Calculated properties

| compound | symmetry | theory | result |
|---|---|---|---|
| InV(BF4)F2 | P1, #1 | r²SCAN+U+rVV10 | NN B–F separation 1.39 angstrom; NN V–F separation 1.97 angstrom; NN In–F separation 2.24 angstrom |
| ScTi2ZnC | P4/mmm | r²SCAN | NN Ti–C separation 2.09 angstrom; NN Sc–C separation 2.20 angstrom; NN Sc–Zn separation 2.96 angstrom |
| Ba2Pt2InSn3 | Cm, #8 | r²SCAN | NN Pt–Sn separation 2.76 angstrom; NN Pt–In separation 2.81 angstrom; NN Ba–Pt separation 3.44 angstrom |
| antiperovskite Nd3InN | Pm-3m, #221 | r²SCAN | NN Nd–N separation 2.51 angstrom; NN Nd–In separation 3.55 angstrom |
| Sr2Pt5Ga4 | Fmmm | r²SCAN | NN Pt–Ga separation 2.50 angstrom; NN Sr–Ga separation 3.27 angstrom |
| HfZrCS | P-3m1, #164 | r²SCAN | NN Hf–C separation 2.30 angstrom; NN Zr–C separation 2.31 angstrom; NN Hf–S separation 2.65 angstrom |
| Nb4Ga2CN | P-3m1, #164 | r²SCAN | NN Nb–C separation 2.17 angstrom; NN Nb–N separation 2.21 angstrom; NN Nb–Ga separation 2.81 angstrom |
| SrZn2 | P6/mmm, #191 | r²SCAN | Zn–Zn nearest-neighbor distance 2.60 angstrom; NN Sr–Zn separation 3.36 angstrom |
| Sc3Sn | Pm-3m | r²SCAN | Sc–Sc nearest-neighbor distance 3.19 angstrom; NN Sc–Sn separation 3.19 angstrom |
| CsMgAt3 | P6_3/mmc, #194 | r²SCAN+rVV10 | NN Mg–At separation 3.01 angstrom; NN Cs–At separation 4.19 angstrom |
| Mg7TiH16 | Fm-3m, #225 | r²SCAN | NN Ti–H separation 1.95 angstrom; NN Mg–H separation 2.02 angstrom |
| HfGa2Al | I-4m2 | r²SCAN | NN Ga–Al separation 2.73 angstrom; NN Hf–Ga separation 2.73 angstrom |
| SrPd2ZnAl | I-4m2 | r²SCAN | NN Pd–Al separation 2.54 angstrom; NN Pd–Zn separation 2.54 angstrom; NN Sr–Pd separation 3.30 angstrom |
| Y2Ga2GeSi | Amm2, #38 | r²SCAN | NN Ga–Si separation 2.69 angstrom; NN Ga–Ge separation 2.76 angstrom; NN Y–Si separation 2.94 angstrom; NN Y–Ge separation 2.95 angstrom |
| SrRhPdBi2 | P21/m | r²SCAN+rVV10 | NN Rh–Bi separation 2.66 angstrom; NN Pd–Bi separation 2.73 angstrom; NN Sr–Pd separation 3.22 angstrom |
| Pb3(PO4)2 (lead orthophosphate) | C2/c, #15 | r²SCAN | NN P–O separation 1.53 angstrom; NN Pb–O separation 2.37 angstrom |
| Ba2IrGa6 | P-3m1, #164 | r²SCAN | NN Ir–Ga separation 2.50 angstrom; NN Ba–Ga separation 3.40 angstrom |
| K4Ce3ScS8 | R-3m, #166 | r²SCAN+rVV10 | NN Sc–S separation 2.68 angstrom; NN Ce–S separation 2.84 angstrom; NN K–S separation 3.16 angstrom |
| Ho2CoGa8 | P4/mmm, #123 | r²SCAN | NN Co–Ga separation 2.45 angstrom; Ga–Ga nearest-neighbor distance 2.54 angstrom; NN Ho–Ga separation 2.95 angstrom |
| LiAgAl2Te4 | I-4, #82 | r²SCAN+rVV10 | NN Al–Te separation 2.62 angstrom; NN Li–Te separation 2.73 angstrom; NN Ag–Te separation 2.79 angstrom |
| Ni4Cu5 | I4/mmm, #139 | r²SCAN | Ni–Ni nearest-neighbor distance 2.39 angstrom; NN Ni–Cu separation 2.48 angstrom; Cu–Cu nearest-neighbor distance 2.49 angstrom |
| LiSrCrF6 | P312, #149 | r²SCAN+U | NN Cr–F separation 1.91 angstrom; NN Li–F separation 2.02 angstrom; NN Sr–F separation 2.43 angstrom |
| DyFeTeO6 | P-31c, #163 | r²SCAN+U | NN Te–O separation 1.92 angstrom; NN Fe–O separation 2.02 angstrom; NN Dy–O separation 2.30 angstrom |
| Sr2AgAu3 | Cm | r²SCAN | NN Ag–Au separation 2.76 angstrom; Au–Au nearest-neighbor distance 2.80 angstrom; NN Sr–Ag separation 3.27 angstrom; NN Sr–Au separation 3.27 angstrom |
| RbBiCu2F8 | I422, #97 | r²SCAN | NN Cu–F separation 1.89 angstrom; NN Bi–F separation 2.37 angstrom; NN Rb–F separation 2.76 angstrom |
| FeRh18Zn10B8 | P4/mbm, #127 | r²SCAN | NN Rh–B separation 2.10 angstrom; Zn–Zn nearest-neighbor distance 2.53 angstrom; NN Fe–Rh separation 2.56 angstrom; NN Rh–Zn separation 2.57 angstrom; NN Zn–B separation 2.57 angstrom |
| AgInTe2 | Pna21 | r²SCAN+rVV10 | NN Ag–Te separation 2.77 angstrom; NN In–Te separation 2.79 angstrom |
| SnGe2Se3 | P2_1/m, #11 | r²SCAN+rVV10 | NN Ge–Se separation 2.53 angstrom; NN Sn–Se separation 2.70 angstrom |
| Y6Ge2SbTe3 | C2/m | r²SCAN+rVV10 | NN Y–Ge separation 2.86 angstrom; NN Y–Sb separation 3.01 angstrom; NN Y–Te separation 3.08 angstrom |
| La2Mg3Ag4 | Cmce, #64 | r²SCAN | NN Mg–Ag separation 2.74 angstrom; NN La–Ag separation 3.19 angstrom |
| In5Bi | C2/m, #12 | r²SCAN | NN In–Bi separation 3.08 angstrom; In–In nearest-neighbor distance 3.08 angstrom |
| PdSbTe | P3m1, #156 | r²SCAN | NN Pd–Sb separation 2.69 angstrom; NN Pd–Te separation 2.72 angstrom |